Q: What does harmonic transition-state theory on r2SCAN+rVV10//rev-vdW-DF2 give for the reaction Ru(cymene)(tmm)* → Ru(CH2C(CH)CH2)(cymene)* + H* on Ru(0001) precovered with 3.8 NH per nm² (1.59 nm² cell, cymene: p-cymene, tmm: trimethylenemethane) (remark: the same calculation in rev-vdW-DF2 missed its lab check on clean surfaces' barriers; any barrier to entering the layer is left out; may be too fast, as any rise to the separated fragments isn't counted)?
A: The log10 of the reactive sticking coefficient at 300 °C, neglecting site blocking by the layer is 0.0.